Calculated properties

At the HSE06 ΔSCF on r²SCAN+rVV10 geometries level, a surface O atom (bonded to 2 Si; 2.3 Å below the surface's top heavy atom; one of 7 alike) of (0001) face of low quartz (α-SiO₂), terminated by geminal silanols at 9.7 per nm² (remark: its lab check passed, but had no case like this) shows a core-level O 1s binding energy (from the vacuum level, calibrated to one measured line) of 538.10 eV and a core-level O 1s binding-energy shift (relative to the substrate's own line) of 0.12 eV.